{"formula": "Mg₂InSbN₄", "sg": "Pmn2₁, #31", "case": "copper substituting for magnesium, 1/8 substitution", "xc": "DFT-r2SCAN", "net magnetic moment of the simulation cell (spin only) [Bohr magnetons]": 1, "largest single-site spin moment (m_max) [Bohr magnetons]": 0.561}
{"formula": "AgCu2SnSe4", "sg": "I-42m", "case": "neutral Sn-on-Se antisite, 32-atom cell", "xc": "DFT-HSE06", "remark": "doubtful: the run may have ended in a false, metastable or unconverged electronic or spin state", "DOS within ~0.4 eV of E_F [states/eV per atom]": 0.275}
{"formula": "Cs2TiBr5I", "sg": "I4mm", "xc": "DFT-HSE06", "computed VBM–CBM gap [eV]": 2.34}
{"formula": "Sr₃Cu₂Zn₂Sb₄", "sg": "P3̄m1, #164", "case": "mercury substituting for zinc, 1/6 substitution", "xc": "DFT-r2SCAN", "substitutional energy [eV]": 0.47}
{"formula": "Co₃Pd(111) slab", "sg": "Pm3̄m, #221", "case": "6.2 Å thick", "xc": "PBEsol+DMFT", "largest local d moment surviving at long times in the paramagnet [Bohr magnetons]": 1.568, "largest instantaneous d-shell moment m_inst [Bohr magnetons]": 1.870, "mass enhancement m*/m": 5.201}
{"formula": "SrPdMnGe₂(100) slab", "sg": "I4̄m2, #119", "case": "6.4 Å thick", "xc": "DFT-HSE06", "vacuum work function [eV]": 3.54}
{"formula": "Ga₄AlP₄As(100) slab", "sg": "I4̄m2, #119", "case": "7.8 Å thick", "xc": "HSE12", "computed lowest direct band-gap energy E_dir [eV]": 2.615}
{"formula": "TiV₂WSi₂", "sg": "Pm, #6", "xc": "AM05", "DOS within ~0.4 eV of E_F [states/eV per atom]": 0.732}
{"formula": "Ag₂Cu₇(001) slab", "sg": "Immm, #71", "case": "12.5 Å thick", "xc": "DFT-r2SCAN", "mean nearest-neighbor separation [Å]": 2.530, "slab thickness between the outermost nuclei [Å]": 10.80, "minimum nearest-neighbour distance [Å]": 2.492}
{"formula": "AmI₂", "sg": "P2₁/c, #14", "xc": "HISS", "computed VBM–CBM gap [eV]": 2.69}
{"formula": "V₆Cr₂Mo₃In", "sg": "Immm, #71", "xc": "vdW-DF3-opt2", "DOS within ~0.4 eV of E_F [states/eV per atom]": 0.838}
{"formula": "SrZrPI", "sg": "R3m, #160", "xc": "rMS-RPBEl", "DOS within ~0.2 eV of E_F [states/eV per atom]": 0.360, "average Fermi velocity [10⁵ m/s]": 1.601}